Q: What does binary-encounter-Bethe (BEB) theory on Hartree-Fock orbitals with an ωB97M-V threshold give for gaseous YCl (name: yttrium monochloride) (remark: not checked against measurements; Hartree-Fock's electronic state may differ from DFT's)?
A: The σ_max (total electron-impact ionization) is 9.21 Å² and the electron energy E_max at peak ionization cross section is 51 eV.

Q: What does B2GP-PLYP-D3(BJ)//ωB97X-D3(BJ) give for the gas-phase ion-pair formation e⁻ + BH(NHMe)2 → B(NHMe)2⁺ + H⁻ + e⁻ (remark: not checked against measurements)?
A: The thermochemical threshold at 0 K is 9.30 eV.

Q: What does DFT (r2SCAN) give for O at the Σ9 (221)[1-10] symmetric tilt grain boundary in fcc Cu (substituting for Cu on the boundary plane, one solute atom per 0.77 nm²) (remark: this method missed its lab check)?
A: The segregation energy relative to an interstitial site in bulk Cu (negative = favorable segregation) is -0.64 eV.

Task: estimate the DFT (r2SCAN) result for an In atom (bonded to 5 O; to 4 O without the defect; 2.70 Å from the defect) at interstitial H (charge +1; as a hydroxyl; nearest metals Zn at 2.3 Å, Zn at 2.5 Å, In at 2.7 Å, Zn at 2.7 Å and In at 2.9 Å) in amorphous In-Zn-O with In:Zn = 1:1 (remark: not checked against measurements; a learned potential made the glass; includes a lasting rearrangement of the glass; without the cell's charged background, about 0.2 eV higher per unit of positive charge; with the core hole its sign may differ).
Answer: In 1s binding energy shift in the initial-state approximation, relative to the In mean in the pristine film 0.28 eV and initial-state indium 1s core-electron binding energy minus that of the same atom without the defect 0.04 eV

Task: estimate the rev-vdW-DF2 result for W(C2H5)F/W(110).
Answer: length of the W–F bond in the adsorbed state 1.90 Å

Task: estimate the rev-vdW-DF2 result for the band of the antisymmetric Mo-F stretch of F bonded to Mo (mixed with the Mo-O stretch of OH bonded to Mo; bend of OH bonded to two Al; the higher in wavenumber of 2 such; one mode per cell) at the reacting site after the step O-MoF5* + H2O → O-MoF4(OH)* + HF (earlier: MoF6 binds at O-H and loses F as HF) on hydroxylated α-Al2O3(0001) surface with 15.3 bridging OH groups per nm² (1.4 nm² supercell) (remark: the product may have lower forms).
Answer: average bond length for the stretching mode 1.886 Å

Q: What does DFT (r2SCAN) give for a Ga atom (bonded to 4 O; 3.46 Å from the defect) at interstitial H (charge -1; as a hydroxyl; nearest metals Zn at 2.3 Å, Ga at 2.3 Å, In at 2.6 Å, In at 2.8 Å and In at 2.8 Å) in low-density amorphous InGaZnO4 (4.75 g/cm³) (remark: not checked against measurements; a learned potential made the glass; it may ionize in a larger cell; metals trap two of the electrons, and in HSE06 such forms are almost never as stable as charge +1; includes a lasting rearrangement of the glass; without the cell's charged background, about 0.2 eV higher per unit of positive charge; with the core hole its sign may differ)?
A: The Ga 1s binding energy shift in the initial-state approximation, relative to the Ga mean in the pristine film is -0.13 eV and the initial-state gallium 1s core-electron binding energy minus that of the same atom without the defect is -0.11 eV.

Task: estimate the r²SCAN+rVV10//rev-vdW-DF2 result for ZrBr4 (space group P2/c) (remark: not checked against measurements; has imaginary modes).
Answer: ΔH_f (from solid Zr and Br₂ gas) -1.83 eV per atom